First-principles data

Within DFT (r2SCAN), N<sub>3</sub>V<sub>4</sub> (I4/mmm) is found to have a DOS within ~0.2 eV of E<sub>F</sub> of 0.578 states/eV per atom.
Within DFT (r2SCAN), the (001) surface plane of NbPd<sub>6</sub>Pt<sub>2</sub> (C2/m) (film thickness 17.7 Å) is found to have a DOS within ~0.2 eV of E<sub>F</sub> of 0.830 states/eV per atom.
Within DFT (r2SCAN), the (001) surface plane of AsPd<sub>2</sub>Se (P2<sub>1</sub>/c) (film thickness 5.7 Å) (remark: doubtful: the average over energy may be far from the value at the Fermi level itself, and can even change the other way) is found to have a DOS within ~0.2 eV of E<sub>F</sub> of 0.517 states/eV per atom.
Within OFR2, Fe2Ir5Ni2 (C2/m) (remark: not the ground state) is found to have a DOS within ~0.2 eV of E<sub>F</sub> of 1.175 states/eV per atom, a spin polarization near the Fermi level of 2.56 % and a highest spin moment of any atom of 2.809 Bohr magnetons.
Within hybrid DFT (HSE06), the (100) surface of CaNiO3 (I4/mcm) (10.1 Å film) (remark: doubtful) is found to have a DOS within ~0.2 eV of E<sub>F</sub> of 0.097 states/eV per atom.
The (001) surface plane of Pt<sub>4</sub>Sn (Imma) (film thickness 22.0 Å) was studied in DFT (LDA), where its DOS within ~0.2 eV of E<sub>F</sub> equals 0.783 states/eV per atom.
Within DFT (PBEsol), the (100) surface plane of AuGa<sub>2</sub>Pt<sub>2</sub> (P4/mbm) (film thickness 7.4 Å) is found to have a DOS within ~0.2 eV of E<sub>F</sub> of 0.339 states/eV per atom.
Within BEEF-vdW, the (001) surface plane of PtU (Cmcm) (film thickness 7.9 Å) is found to have a DOS within ~0.2 eV of E<sub>F</sub> of 2.303 states/eV per atom, a spin polarization near the Fermi level of 43.35 % and a highest spin moment of any atom of 2.320 Bohr magnetons.
The (110) surface plane of Ag<sub>4</sub>PdSn (C2/m) (film thickness 7.6 Å) was studied in hybrid DFT (HSE06), where its DOS within ~0.2 eV of E<sub>F</sub> equals 0.306 states/eV per atom.
The (110) surface plane of AlMoRh<sub>2</sub> (P4/mmm) (film thickness 7.9 Å) was studied in DFT (PBEsol), where its DOS within ~0.2 eV of E<sub>F</sub> equals 0.805 states/eV per atom.
Within DFT (LDA), the (10-10) surface plane of CrV<sub>5</sub> (P6<sub>3</sub>/mmc) (film thickness 8.5 Å) is found to have a DOS within ~0.2 eV of E<sub>F</sub> of 1.174 states/eV per atom.
The (010) surface of Sr2PdAuIn4 (Amm2) (11.4 Å film) was studied in hybrid DFT (HSE06) (remark: doubtful), where its DOS within ~0.2 eV of E<sub>F</sub> equals 0.433 states/eV per atom.
Within WC, a thin (110)-oriented layer of AlGaGe (thickness ≈ 11 Å, indices referred to the ordered cell, In substituted for the outermost Al) is found to have a DOS within ~0.2 eV of E<sub>F</sub> of 0.422 states/eV per atom.
Within MGGAC, Ca<sub>2</sub>MgPt<sub>2</sub> (Immm) is found to have a DOS within ~0.2 eV of E<sub>F</sub> of 0.395 states/eV per atom.
Within DFT (r2SCAN), the (100) surface plane of MgNiSn<sub>2</sub> (Cmmm) (film thickness 9.2 Å) (remark: doubtful) is found to have a DOS within ~0.2 eV of E<sub>F</sub> of 0.581 states/eV per atom.
The (110) surface plane of CuTi<sub>3</sub>Zn<sub>2</sub> (P4/mmm) (film thickness 5.9 Å) was studied in r2SCAN+D3(BJ), where its DOS within ~0.2 eV of E<sub>F</sub> equals 1.243 states/eV per atom.
Within DFT (PBEsol), the (11-20) surface of ScCo2ZnGe2 (P-3m1) (4.0 Å film) is found to have a DOS within ~0.2 eV of E<sub>F</sub> of 0.810 states/eV per atom.
Within DFT (PBEsol), the (110) surface plane of MoNiTi<sub>2</sub> (P4/mmm) (film thickness 8.7 Å) is found to have a DOS within ~0.2 eV of E<sub>F</sub> of 1.109 states/eV per atom.
Within optPBE-vdW, the (100) surface plane of CuNpOP (P4/nmm) (film thickness 3.7 Å) is found to have a DOS within ~0.2 eV of E<sub>F</sub> of 1.334 states/eV per atom, a spin polarization near the Fermi level of 78.50 % and a highest spin moment of any atom of 3.302 Bohr magnetons.
Within DFT (r2SCAN), La<sub>3</sub>SrZn<sub>2</sub> (P4/mmm) is found to have a DOS within ~0.2 eV of E<sub>F</sub> of 1.219 states/eV per atom.
Within DFT (PBEsol), a thin (001)-oriented layer of Ca<sub>3</sub>In<sub>2</sub>Mg<sub>2</sub> (thickness ≈ 10 Å, indices referred to the ordered cell, Sr substituted for the outermost Ca) is found to have a DOS within ~0.2 eV of E<sub>F</sub> of 0.669 states/eV per atom.
The (10-10) surface plane of CaF<sub>2</sub>Sr (R-3m) (film thickness 11.8 Å) was studied in r2SCAN+SOC, where its DOS within ~0.2 eV of E<sub>F</sub> equals 0.300 states/eV per atom.
Within rev-vdW-DF2, the (001) surface plane of Mo<sub>5</sub>Nb<sub>6</sub>Ru (Immm) (film thickness 13.5 Å) is found to have a DOS within ~0.2 eV of E<sub>F</sub> of 0.750 states/eV per atom.
Within hybrid DFT (HSE06), the (100) surface of Mn2FeCo (I4/mmm) (6.9 Å film) is found to have a DOS within ~0.2 eV of E<sub>F</sub> of 0.175 states/eV per atom, a spin polarization near the Fermi level of 26.78 % and a highest spin moment of any atom of 3.869 Bohr magnetons.